DFT results

At the HSE06+D3 level, Nb2WO6(SeO4)2 (space group C2) shows a calculated band gap of 4.30 eV.
At the r²SCAN level, Y3Zr5C7 (space group Pmmm) shows a D_calc of 5.92 g/cm3, an energy relative to competing phases of 71 meV per atom and a cohesive energy of 7.02 eV per atom.
At the PBE hop and exchange barriers with kinetic Monte Carlo level, Ag on Pd(100), at 400 K and 100 ML/s shows a fraction of atoms exchanged into the seed layer of 0.0 %.
According to r²SCAN, Li2ZnSnS4 (space group Pc) has a heat of formation of -1.05 eV per atom.
According to r²SCAN, the (0001) surface of BaPd2Ag (space group R-3m) (another cut) has a γ_surf of 0.74 J/m^2.
At the r²SCAN level, Y5Ni2Tl (space group I4/mcm) shows a heat of formation of -0.34 eV per atom.
According to r²SCAN, YNi4Cu (space group P-6m2) has a maximum atomic magnetic moment μ_max of 0.38 Bohr magnetons, a μ_0M of 0.18 T, an absolute spin polarisation at the Fermi level of 53 % and an energy gain of the FM state over the most stable alternative spin configuration of 12 meV per magnetic atom.
At the HISS level, Pb3ZnGe3Si2O14 (space group P321) shows a band gap calculated with HISS of 4.90 eV and a calculated difference between the lowest direct and fundamental band gaps (E_dir − E_g) in HISS of 0.29 eV.
According to r2SCAN (on a learned potential's structures, which DFT didn't relax again where its forces were small, with any size correction from that potential's own relaxations), Na3SbS4 (space group Cmc21) (ion: Na, by: vacancy, directions: 3) has a 3D Na vacancy migration barrier of 0.04 eV.
At the HSE06+D3 level, defect chalcopyrite CdAl2Te4 shows a calculated smallest direct band-gap energy E_g,dir of 2.66 eV, a D_calc of 5.23 g/cm3 and an energy relative to competing phases of -25 meV per atom. In experiments on it, the density is 5.1 g/cm³ (defect chalcopyrite (uncertain)).
According to RPBE, the (001) surface plane of Ba2Sc3Rh9 (space group Immm) has an E_ads(N) from RPBE of 0.10 eV.
According to the study of a defect (r2SCAN+rVV10, against HSE06's band edges), substitutional Be on the B site (BeB) in BPSe2S2 (space group C2) has a defect formation energy for a midgap Fermi level, minimized over the allowed atomic chemical potentials of 0.47 eV.